With HISS, we obtain for V_O defect in amorphous In-Zn oxide, In/Zn = 1/1 (mean over samples, Fermi level at the conduction band minimum, against ½O2) (remark: a learned potential made the glass; not checked against measurements) a formation energy at the most stable site (charge +2) of 2.41 eV and a formation energy at the most stable site (charge 0) of 2.54 eV.
With LAK, we obtain for ScBe5 (P6/mmm) (r2SCAN structure) a product ρλ of resistivity and mean free path (constant mean free path, along a) of 11.9 ×10⁻¹⁶ Ω m², a product ρλ of resistivity and mean free path (constant mean free path, along c) of 11.6 ×10⁻¹⁶ Ω m² and a product ρλ of resistivity and mean free path (constant mean free path, from the conductivity's mean over directions) of 11.8 ×10⁻¹⁶ Ω m².
With LAK on r2SCAN geometries, we obtain for a Ga atom (bonded to 4 O at 1.83 to 1.95 Å) in non-crystalline In-Ga oxide of metal composition In:Ga = 1:5 (pristine, quenched model 2) (remark: such values missed their lab check; a learned potential made the glass) a quadrupole coupling C_Q of ⁷¹Ga of 22.0 MHz.
Calculations on (Ga, Sb) co-doped anatase TiO2 (1 Ga_Ti + 1 Sb_Ti in 8 f.u.) (lowest-energy configuration found, relaxed to zero stress, space group P-42m, parent anatase axes with a ≤ b) with PBEsol (remark: not checked against measurements) yield a lattice constant a of 3.775 Å, a lattice constant b of 3.775 Å, a lattice constant c of 9.766 Å and a volume per formula unit of 34.79 Å³.
With r2SCAN, we obtain for antipolar orthorhombic (Pbca) ZrO2 with Sc on 6.25% of the cation sites and compensating vacancies on 1.56% of the O sites (clamped to the polar phase's (001) plane at +3% biaxial strain, in its own lowest orientation, one quasi-random Zr30Sc2O63 cell) (remark: not checked against measurements) an energy relative to the polar Pca21 film of -15.0 meV per formula unit.
With r2SCAN + transition-state theory with r2SCAN vibrations, we obtain for ZrSi (#63) (0.2 atomic percent excess silicon) (remark: this method missed its lab check on diffusion in compounds; a lower path may exist) a Arrhenius activation energy at 300 °C of the net-transport (not tracer) diffusivity of Si (along b) of 3.66 eV, a log10 of the net-transport (not tracer) diffusivity of Si in cm²/s at 100 °C (along b) of -54.7, a log10 of the net-transport (not tracer) diffusivity of Si in cm²/s at 300 °C (along b) of -37.4, a log10 of the net-transport (not tracer) diffusivity of Si in cm²/s at 400 °C (along b) of -32.7, a prefactor of the net-transport (not tracer) diffusivity of Si (along b) of 6e-06 cm²/s and an activation volume of the net-transport (not tracer) diffusivity of Si (along b) of 1.28 atomic volumes.
With HISS, we obtain for a regular Hf-O bond near the interface of monoclinic HfO2(001) on amorphous SiO2 (0.3 Å into the monoclinic HfO2 from interface 1, total charge 0, reaction: Hf-O + NH3 → Hf-NH2 + H-O) (remark: one path at one site in one model; not checked against measurements) a forward barrier of 2.37 eV, a reverse barrier of 0.88 eV and a reaction energy (final less initial state) of 1.49 eV.
With r2SCAN ΔSCF, we obtain for an O vacancy defect next to C on the O site in monoclinic ZrO2 (charge -2, on the O site with 4 Zr at 2.15 to 2.27 Å, atom: O with 3 Zr at 2.00 to 2.18 Å, 2.6 Å from the defect) (remark: such values missed their lab check) a core-level O 1s binding-energy shift (relative to the same site in the perfect crystal) of -0.68 eV, a core-level O 1s binding-energy shift (relative to the mean over O's sites in the perfect crystal) of -0.90 eV, an initial-state part of the O 1s shift (relative to the same site in the perfect crystal) of -0.58 eV and a final-state (screening) part of the O 1s shift (relative to the same site in the perfect crystal) of -0.10 eV.
Calculations on the electron-induced ion-pair dissociation of gaseous Ir(CO)(PH3) into CO⁺ and Ir(PH3)⁻ with CCSD(T)//ωB97X-D3(BJ) (remark: not checked against measurements; a ground state's spin is unsure) yield a thermochemical threshold energy at 0 K of 15.60 eV.
With RPBE//r2SCAN+rVV10, we obtain for the reaction SiCl2(g) → SiCl2* (addition to dangling bonds; the Si atom bridges the two sites) at two neighbouring rebonded atoms at a step's foot (bare Si and bare Si) on clean Si(001)-2×1 with rebonded SB steps (4.73 nm² cell) (remark: not checked against measurements; a structure isn't fully relaxed; its electronic state is in doubt; the steps were kept buckled, though a level form with spins is lower in some methods) a reaction energy (from the separated reactants to the product) of -2.15 eV.
With r2SCAN, we obtain for diffusion of interstitial Mn in polar orthorhombic HfO2 (#29) (path: the lowest for long-range travel along one line, charge 0) (remark: a change of spin could lower the barrier; a rival form or path lies close; the supercell may bias an open shell's anisotropy; it may have changed its form; not checked against measurements) a migration barrier at -2% biaxial strain in the (001) plane of 2.450 eV.
With ωB97M-V/SMD//B3LYP-D4, we obtain for the third transition state in the aqueous cleavage of the Si-N bond of SiF3-N(SiH3)2 (a cluster model of silicon nitride) by H3PO4 with H3O⁺ (3 further explicit waters, etchant at 1 mol/L, its parts already together, associative path; at this point: Si-N breaks) a Si-N Wiberg bond order (bond to the leaving group) of 0.14, an intrinsic atomic orbital charge on the central Si of 2.10 e and an intrinsic atomic orbital charge on the leaving N of -1.16 e.
With r2SCAN+rVV10//rev-vdW-DF2, we obtain for CF3CO* → CF3* + CO* on Rh(111) (remark: the same calculation in rev-vdW-DF2 missed its lab check; the slab's lower magnetic state isn't used) an activation barrier from the adsorbed reactant of 1.41 eV.
With DD-r2SCAN, we obtain for the H interstitial next to Li on the Ga site in GaN (total magnetic moment 1 μB for q = 0 and 0 μB for q = -1) (remark: from an extrapolated curve; such barriers missed their lab check, and real ones can be far lower) a Marcus capture barrier (electron capture at charge 0) of 1.81 eV, a classical capture barrier from the configuration-coordinate curves (hole capture at charge -1) of 0.04 eV and a Marcus capture barrier (hole capture at charge -1) of 0.01 eV.
Calculations on an isolated neutral Cl–Os atom pair (lowest electronic state found, positive when Os carries the partial positive charge) with scalar-relativistic r2SCAN yield a dipole moment (0.7 Å apart) of 0.16 D, a dipole moment (0.8 Å apart) of 2.10 D, a dipole moment (0.9 Å apart) of -1.37 D, a dipole moment (1 Å apart) of -0.32 D, a dipole moment (1.1 Å apart) of -0.53 D and a dipole moment (1.2 Å apart) of 0.04 D.
With ωB97M-V with measured sublimation enthalpies, we obtain for the reaction Ru(MeCp)2(g) + 12 NH3(g) → Ru(s) + 12 HCN(g) + 19 H2(g) (remark: this method missed its lab check) a reaction enthalpy at 298 K of 21.88 eV.